DFT results

- rock-salt MgO with 2 Sc on Mg sites and 1 Mg vacancy in a 16-formula-unit supercell, lowest arrangement found, stress-free, space group Fmm2, pseudocubic axes a ≤ b ≤ c: GGA-PBEsol (remark: not checked against measurements; includes local shifts around the defects) mean polar displacement of Mg along a 0.007 Å, mean polar displacement of Mg along b 0.007 Å, mean polar displacement of Mg along c 0.000 Å, ionic polarization from formal charges 0.1 μC/cm²